Relaxed structures from a DFT study of SiH3CH3 adsorbed on Si-terminated TaSi2(10-12) precovered with 11.8 Si per nm²

They can include metastable forms and reference structures, such as a clean host or a free molecule. Learned potentials proposed many of the starting structures, and made any amorphous part.

A slab (CH6Si79Ta27), relaxed in rev-vdW-DF2 with the first 45 atoms held:
113
Lattice="14.3049 0 0 -4.6427 10.6756 0 0 0 27.5" pbc="T T F"
Si 10.787 1.638 6
Si 6.519 2.264 6.038
Si -0.298 5.197 6
Si 9.74 5.822 6.038
Si 2.923 8.755 6
Si -1.344 9.381 6.038
Si 13.721 0.529 6.488
Si 2.636 4.087 6.488
Si 5.857 7.646 6.488
Ta 8.317 0.564 6.88
Si 4.068 1.101 6.86
Ta 11.538 4.123 6.88
Si 7.289 4.66 6.86
Ta 0.454 7.681 6.88
Si 10.509 8.218 6.86
Ta 0.257 3.004 7.31
Ta 3.478 6.563 7.31
Ta 6.698 10.121 7.31
Ta 1.67 0.107 7.74
Ta 4.891 3.665 7.74
Ta 8.112 7.224 7.74
Si 9.069 3.049 7.759
Si -2.015 6.607 7.759
Si 1.205 10.166 7.759
Si 12.182 1.921 8.132
Si 1.098 5.48 8.132
Si 4.319 9.038 8.132
Si 6.761 2.045 8.581
Si 2.493 2.671 8.62
Si 9.981 5.604 8.581
Si 5.714 6.229 8.62
Si -1.103 9.162 8.581
Si 8.935 9.788 8.62
Si 9.695 0.936 9.069
Si -1.389 4.494 9.069
Si 1.831 8.053 9.069
Si 0.042 1.508 9.442
Si 3.263 5.067 9.442
Si 6.483 8.625 9.442
Ta 4.291 0.971 9.461
Ta 7.512 4.53 9.461
Ta 10.733 8.088 9.461
Ta 10.536 3.411 9.891
Ta -0.548 6.97 9.891
Ta 2.672 10.528 9.891
Si 5.05 3.465 10.303
Si 8.243 7.004 10.286
Ta 4.081 7.638 10.335
Si -2.828 10.559 10.283
Ta 11.937 0.521 10.355
Ta 0.861 4.088 10.357
Si 8.185 2.293 10.72
Si 11.391 5.867 10.668
Si 0.306 9.413 10.7
Si 2.751 2.481 11.149
Si 5.97 6.019 11.136
Si 9.188 9.607 11.138
Si 12.787 3.101 11.199
Si 4.903 10.146 11.181
Si 1.687 6.649 11.287
Si 8.891 4.883 11.643
Si 5.675 1.346 11.653
Si -2.158 8.421 11.654
Ta 3.551 4.952 12.016
Ta 0.328 1.406 12.054
Si -0.739 5.499 12.135
Ta 6.769 8.496 12.096
Si 2.45 9.026 12.102
Si 10.364 1.937 12.152
Ta 9.719 7.378 12.331
Ta 3.225 0.228 12.36
Ta 6.52 3.802 12.417
Ta 11.105 4.501 12.84
Ta 7.856 0.885 12.933
Si 4.259 7.375 12.945
Ta 0.048 8.049 12.945
Si 12.125 0.298 13.015
Si 1.209 3.901 12.989
Si 4.195 2.652 13.226
Si -3.679 9.734 13.244
Si 7.403 6.18 13.294
Si 0.864 10.452 13.643
Si 12.883 2.66 13.658
Si 8.946 3.261 13.698
Si -2.442 6.874 13.704
Si 5.282 10.185 13.653
Si 1.932 1.704 14.193
Si 5.14 5.207 14.225
Si 8.482 8.713 14.339
Si 2.336 7.943 14.416
Si 0.186 5.844 14.493
Si 2.549 5.545 14.627
Si 9.349 6.36 14.73
Si 6.014 7.671 14.713
Si 13.914 0.516 14.764
Si 6.876 2.945 14.827
Si -1.276 9.8 14.764
Si -1.752 4.424 15.149
Si 3.754 9.683 15.442
Si 6.8 0.726 15.456
Si 3.715 2.601 15.551
Si 10.143 4.294 15.591
Si -1.261 7.594 15.588
H 10.826 1.154 15.972
Si 4.603 0.492 16.348
Si 4.006 4.83 16.365
Si 10.986 1.059 17.463
H 7.879 9.771 17.523
H 6.183 9.252 17.664
H 11.985 2.091 17.874
C 6.907 10.019 17.975
H 9.664 1.398 18.074
H 7.016 9.964 19.069

A slab (CH6Si79Ta27), relaxed in rev-vdW-DF2 with the first 45 atoms held:
113
Lattice="14.3049 0 0 -4.6427 10.6756 0 0 0 27.5" pbc="T T F"
Si 10.787 1.638 6
Si 6.519 2.264 6.038
Si -0.298 5.197 6
Si 9.74 5.822 6.038
Si 2.923 8.755 6
Si -1.344 9.381 6.038
Si 13.721 0.529 6.488
Si 2.636 4.087 6.488
Si 5.857 7.646 6.488
Ta 8.317 0.564 6.88
Si 4.068 1.101 6.86
Ta 11.538 4.123 6.88
Si 7.289 4.66 6.86
Ta 0.454 7.681 6.88
Si 10.509 8.218 6.86
Ta 0.257 3.004 7.31
Ta 3.478 6.563 7.31
Ta 6.698 10.121 7.31
Ta 1.67 0.107 7.74
Ta 4.891 3.665 7.74
Ta 8.112 7.224 7.74
Si 9.069 3.049 7.759
Si -2.015 6.607 7.759
Si 1.205 10.166 7.759
Si 12.182 1.921 8.132
Si 1.098 5.48 8.132
Si 4.319 9.038 8.132
Si 6.761 2.045 8.581
Si 2.493 2.671 8.62
Si 9.981 5.604 8.581
Si 5.714 6.229 8.62
Si -1.103 9.162 8.581
Si 8.935 9.788 8.62
Si 9.695 0.936 9.069
Si -1.389 4.494 9.069
Si 1.831 8.053 9.069
Si 0.042 1.508 9.442
Si 3.263 5.067 9.442
Si 6.483 8.625 9.442
Ta 4.291 0.971 9.461
Ta 7.512 4.53 9.461
Ta 10.733 8.088 9.461
Ta 10.536 3.411 9.891
Ta -0.548 6.97 9.891
Ta 2.672 10.528 9.891
Si 5.05 3.465 10.303
Si 8.242 7.004 10.286
Ta 4.081 7.638 10.335
Si -2.828 10.559 10.284
Ta 11.937 0.521 10.355
Ta 0.861 4.088 10.357
Si 8.185 2.293 10.719
Si 11.391 5.867 10.668
Si 0.306 9.413 10.7
Si 2.751 2.481 11.149
Si 5.97 6.019 11.136
Si 9.188 9.607 11.138
Si 12.787 3.101 11.199
Si 4.903 10.146 11.179
Si 1.688 6.649 11.287
Si 8.891 4.883 11.643
Si 5.675 1.346 11.653
Si -2.157 8.421 11.653
Ta 3.551 4.952 12.017
Ta 0.327 1.405 12.055
Si -0.739 5.499 12.135
Ta 6.768 8.495 12.097
Si 2.451 9.025 12.102
Si 10.364 1.938 12.152
Ta 9.719 7.378 12.33
Ta 3.225 0.228 12.36
Ta 6.52 3.802 12.418
Ta 11.105 4.501 12.841
Ta 7.857 0.886 12.931
Si 4.262 7.376 12.945
Ta 0.049 8.048 12.946
Si 12.125 0.299 13.015
Si 1.209 3.9 12.989
Si 4.194 2.652 13.226
Si -3.677 9.731 13.242
Si 7.403 6.18 13.294
Si 0.865 10.452 13.642
Si 12.881 2.658 13.659
Si 8.944 3.262 13.696
Si -2.443 6.875 13.703
Si 5.282 10.186 13.651
Si 1.931 1.703 14.193
Si 5.14 5.207 14.226
Si 8.48 8.71 14.34
Si 2.339 7.94 14.417
Si 0.187 5.843 14.492
Si 2.549 5.542 14.628
Si 9.347 6.364 14.73
Si 6.016 7.672 14.719
Si 13.917 0.504 14.76
Si 6.876 2.941 14.826
Si -1.275 9.8 14.764
Si -1.751 4.425 15.145
Si 3.76 9.681 15.443
Si 6.804 0.721 15.455
Si 3.715 2.6 15.552
Si 10.14 4.298 15.589
Si -1.261 7.593 15.588
H 10.8 1.336 15.976
Si 4.606 0.492 16.346
Si 4.006 4.828 16.366
H 6.867 10.097 17.266
Si 11.062 0.845 17.371
H 13.299 1.902 17.66
H 9.765 0.889 18.113
C 12.357 1.9 18.228
H 12.014 2.94 18.324
H 12.562 1.51 19.236

A slab (CH6Si79Ta27), relaxed in rev-vdW-DF2 with the first 45 atoms held:
113
Lattice="14.3049 0 0 -4.6427 10.6756 0 0 0 27.5" pbc="T T F"
Si 10.787 1.638 6
Si 6.519 2.264 6.038
Si -0.298 5.197 6
Si 9.74 5.822 6.038
Si 2.923 8.755 6
Si -1.344 9.381 6.038
Si 13.721 0.529 6.488
Si 2.636 4.087 6.488
Si 5.857 7.646 6.488
Ta 8.317 0.564 6.88
Si 4.068 1.101 6.86
Ta 11.538 4.123 6.88
Si 7.289 4.66 6.86
Ta 0.454 7.681 6.88
Si 10.509 8.218 6.86
Ta 0.257 3.004 7.31
Ta 3.478 6.563 7.31
Ta 6.698 10.121 7.31
Ta 1.67 0.107 7.74
Ta 4.891 3.665 7.74
Ta 8.112 7.224 7.74
Si 9.069 3.049 7.759
Si -2.015 6.607 7.759
Si 1.205 10.166 7.759
Si 12.182 1.921 8.132
Si 1.098 5.48 8.132
Si 4.319 9.038 8.132
Si 6.761 2.045 8.581
Si 2.493 2.671 8.62
Si 9.981 5.604 8.581
Si 5.714 6.229 8.62
Si -1.103 9.162 8.581
Si 8.935 9.788 8.62
Si 9.695 0.936 9.069
Si -1.389 4.494 9.069
Si 1.831 8.053 9.069
Si 0.042 1.508 9.442
Si 3.263 5.067 9.442
Si 6.483 8.625 9.442
Ta 4.291 0.971 9.461
Ta 7.512 4.53 9.461
Ta 10.733 8.088 9.461
Ta 10.536 3.411 9.891
Ta -0.548 6.97 9.891
Ta 2.672 10.528 9.891
Si 5.05 3.465 10.303
Si 8.242 7.004 10.286
Ta 4.081 7.638 10.335
Si -2.828 10.559 10.284
Ta 11.937 0.521 10.355
Ta 0.861 4.088 10.357
Si 8.185 2.293 10.719
Si 11.391 5.867 10.668
Si 0.306 9.413 10.7
Si 2.751 2.481 11.149
Si 5.97 6.019 11.136
Si 9.188 9.607 11.138
Si 12.788 3.101 11.199
Si 4.903 10.146 11.18
Si 1.688 6.649 11.287
Si 8.891 4.883 11.643
Si 5.675 1.346 11.653
Si -2.157 8.421 11.653
Ta 3.551 4.952 12.017
Ta 0.327 1.405 12.055
Si -0.739 5.499 12.135
Ta 6.768 8.495 12.097
Si 2.451 9.025 12.102
Si 10.364 1.938 12.152
Ta 9.719 7.378 12.33
Ta 3.225 0.228 12.36
Ta 6.519 3.802 12.417
Ta 11.105 4.501 12.841
Ta 7.857 0.886 12.932
Si 4.263 7.376 12.945
Ta 0.048 8.048 12.946
Si 12.124 0.299 13.014
Si 1.209 3.9 12.989
Si 4.194 2.652 13.226
Si -3.677 9.732 13.242
Si 7.402 6.18 13.295
Si 0.864 10.452 13.642
Si 12.881 2.657 13.658
Si 8.944 3.262 13.696
Si -2.444 6.875 13.703
Si 5.281 10.186 13.651
Si 1.932 1.703 14.194
Si 5.14 5.207 14.226
Si 8.48 8.711 14.34
Si 2.339 7.942 14.416
Si 0.186 5.843 14.492
Si 2.549 5.543 14.627
Si 9.347 6.364 14.73
Si 6.016 7.672 14.72
Si 13.916 0.505 14.76
Si 6.876 2.942 14.827
Si -1.275 9.8 14.764
Si -1.752 4.424 15.146
Si 3.76 9.682 15.444
Si 6.804 0.722 15.455
Si 3.716 2.6 15.552
Si 10.14 4.297 15.59
Si -1.261 7.593 15.588
H 10.81 1.338 15.978
Si 4.606 0.492 16.346
Si 4.005 4.83 16.366
H 6.865 10.095 17.269
Si 11.066 0.846 17.374
H 13.307 1.89 17.671
H 9.767 0.896 18.113
C 12.362 1.895 18.235
H 12.024 2.937 18.327
H 12.561 1.505 19.244

A slab (CH6Si79Ta27), relaxed in rev-vdW-DF2 with the first 45 atoms held:
113
Lattice="14.3049 0 0 -4.6427 10.6756 0 0 0 27.5" pbc="T T F"
Si 10.787 1.638 6
Si 6.519 2.264 6.038
Si -0.298 5.197 6
Si 9.74 5.822 6.038
Si 2.923 8.755 6
Si -1.344 9.381 6.038
Si 13.721 0.529 6.488
Si 2.636 4.087 6.488
Si 5.857 7.646 6.488
Ta 8.317 0.564 6.88
Si 4.068 1.101 6.86
Ta 11.538 4.123 6.88
Si 7.289 4.66 6.86
Ta 0.454 7.681 6.88
Si 10.509 8.218 6.86
Ta 0.257 3.004 7.31
Ta 3.478 6.563 7.31
Ta 6.698 10.121 7.31
Ta 1.67 0.107 7.74
Ta 4.891 3.665 7.74
Ta 8.112 7.224 7.74
Si 9.069 3.049 7.759
Si -2.015 6.607 7.759
Si 1.205 10.166 7.759
Si 12.182 1.921 8.132
Si 1.098 5.48 8.132
Si 4.319 9.038 8.132
Si 6.761 2.045 8.581
Si 2.493 2.671 8.62
Si 9.981 5.604 8.581
Si 5.714 6.229 8.62
Si -1.103 9.162 8.581
Si 8.935 9.788 8.62
Si 9.695 0.936 9.069
Si -1.389 4.494 9.069
Si 1.831 8.053 9.069
Si 0.042 1.508 9.442
Si 3.263 5.067 9.442
Si 6.483 8.625 9.442
Ta 4.291 0.971 9.461
Ta 7.512 4.53 9.461
Ta 10.733 8.088 9.461
Ta 10.536 3.411 9.891
Ta -0.548 6.97 9.891
Ta 2.672 10.528 9.891
Si 5.05 3.465 10.304
Si 8.242 7.004 10.286
Ta 4.081 7.637 10.335
Si -2.828 10.559 10.283
Ta 11.937 0.521 10.354
Ta 0.861 4.088 10.357
Si 8.185 2.293 10.719
Si 11.391 5.867 10.669
Si 0.306 9.413 10.699
Si 2.751 2.481 11.149
Si 5.97 6.019 11.136
Si 9.188 9.607 11.138
Si 12.787 3.101 11.199
Si 4.903 10.145 11.179
Si 1.688 6.649 11.286
Si 8.891 4.883 11.643
Si 5.675 1.347 11.653
Si -2.159 8.421 11.654
Ta 3.551 4.952 12.017
Ta 0.327 1.405 12.054
Si -0.739 5.499 12.135
Ta 6.768 8.495 12.097
Si 2.451 9.025 12.101
Si 10.364 1.937 12.152
Ta 9.718 7.379 12.33
Ta 3.224 0.228 12.36
Ta 6.52 3.802 12.418
Ta 11.105 4.5 12.841
Ta 7.856 0.886 12.932
Si 4.262 7.376 12.945
Ta 0.048 8.048 12.945
Si 12.126 0.299 13.012
Si 1.209 3.9 12.99
Si 4.194 2.652 13.227
Si -3.679 9.734 13.243
Si 7.403 6.181 13.295
Si 5.282 10.186 13.649
Si 0.863 10.45 13.639
Si 12.883 2.658 13.658
Si 8.944 3.262 13.697
Si -2.444 6.874 13.704
Si 1.929 1.701 14.195
Si 5.14 5.207 14.227
Si 8.48 8.716 14.339
Si 2.336 7.939 14.415
Si 0.185 5.843 14.492
Si 2.548 5.542 14.627
Si 9.346 6.37 14.732
Si 6.017 7.674 14.719
Si 13.912 0.512 14.766
Si 6.879 2.945 14.83
Si -1.274 9.8 14.764
Si -1.75 4.421 15.15
Si 6.8 0.722 15.449
Si 3.756 9.678 15.438
Si 3.715 2.599 15.552
Si 10.143 4.303 15.586
Si -1.261 7.593 15.587
H 10.742 1.285 15.912
Si 4.605 0.491 16.35
Si 4.005 4.827 16.366
Si 11.092 1.002 17.346
H 6.859 10.241 17.429
H 12.263 1.86 17.703
H 8.787 0.698 18.245
H 9.29 2.407 18.327
C 9.63 1.369 18.465
H 9.906 1.237 19.521

A slab (CH6Si79Ta27), relaxed in rev-vdW-DF2 with the first 45 atoms held:
113
Lattice="14.3049 0 0 -4.6427 10.6756 0 0 0 27.5" pbc="T T F"
Si 10.787 1.638 6
Si 6.519 2.264 6.038
Si -0.298 5.197 6
Si 9.74 5.822 6.038
Si 2.923 8.755 6
Si -1.344 9.381 6.038
Si 13.721 0.529 6.488
Si 2.636 4.087 6.488
Si 5.857 7.646 6.488
Ta 8.317 0.564 6.88
Si 4.068 1.101 6.86
Ta 11.538 4.123 6.88
Si 7.289 4.66 6.86
Ta 0.454 7.681 6.88
Si 10.509 8.218 6.86
Ta 0.257 3.004 7.31
Ta 3.478 6.563 7.31
Ta 6.698 10.121 7.31
Ta 1.67 0.107 7.74
Ta 4.891 3.665 7.74
Ta 8.112 7.224 7.74
Si 9.069 3.049 7.759
Si -2.015 6.607 7.759
Si 1.205 10.166 7.759
Si 12.182 1.921 8.132
Si 1.098 5.48 8.132
Si 4.319 9.038 8.132
Si 6.761 2.045 8.581
Si 2.493 2.671 8.62
Si 9.981 5.604 8.581
Si 5.714 6.229 8.62
Si -1.103 9.162 8.581
Si 8.935 9.788 8.62
Si 9.695 0.936 9.069
Si -1.389 4.494 9.069
Si 1.831 8.053 9.069
Si 0.042 1.508 9.442
Si 3.263 5.067 9.442
Si 6.483 8.625 9.442
Ta 4.291 0.971 9.461
Ta 7.512 4.53 9.461
Ta 10.733 8.088 9.461
Ta 10.536 3.411 9.891
Ta -0.548 6.97 9.891
Ta 2.672 10.528 9.891
Si 5.049 3.464 10.302
Si 8.243 7.004 10.286
Ta 4.081 7.638 10.335
Si -2.828 10.559 10.284
Ta 11.937 0.521 10.356
Ta 0.861 4.088 10.357
Si 8.185 2.294 10.719
Si 11.392 5.867 10.668
Si 0.306 9.413 10.701
Si 2.75 2.481 11.149
Si 5.97 6.019 11.134
Si 9.188 9.606 11.139
Si 12.788 3.102 11.198
Si 4.902 10.148 11.181
Si 1.688 6.65 11.288
Si 8.892 4.883 11.64
Si 5.674 1.346 11.652
Si -2.157 8.422 11.656
Ta 3.552 4.952 12.016
Ta 0.325 1.405 12.056
Si 10.364 1.938 12.149
Si -0.738 5.5 12.134
Ta 6.767 8.496 12.094
Si 2.452 9.025 12.104
Ta 9.721 7.375 12.331
Ta 3.223 0.228 12.361
Ta 6.518 3.802 12.414
Ta 11.105 4.501 12.841
Ta 7.855 0.886 12.931
Si 4.265 7.376 12.946
Ta 0.051 8.049 12.948
Si 12.124 0.294 13.019
Si 1.211 3.899 12.988
Si 4.193 2.651 13.227
Si -3.679 9.733 13.248
Si 7.401 6.179 13.292
Si 0.861 10.455 13.64
Si 12.881 2.659 13.654
Si 8.942 3.261 13.69
Si -2.439 6.874 13.706
Si 5.281 10.185 13.657
Si 1.927 1.703 14.194
Si 5.142 5.203 14.226
Si 8.47 8.703 14.327
Si 2.354 7.959 14.424
Si 0.193 5.839 14.487
Si 2.556 5.556 14.623
Si 9.351 6.34 14.724
Si 6.019 7.668 14.722
Si 13.904 0.509 14.771
Si 6.876 2.949 14.825
Si -1.273 9.799 14.765
Si -1.745 4.42 15.15
Si 6.796 0.73 15.452
Si 3.773 9.707 15.464
Si 3.71 2.602 15.552
Si 10.151 4.274 15.586
Si -1.25 7.59 15.587
Si 4.601 0.494 16.352
Si 4.007 4.833 16.366
H 10.339 8.906 16.905
H 7.37 9.626 17.389
H 7.883 7.29 17.78
C 10.04 9.047 17.955
Si 8.211 8.688 18.198
H -4.026 10.083 18.241
H 10.655 8.373 18.57
H 7.842 8.851 19.636
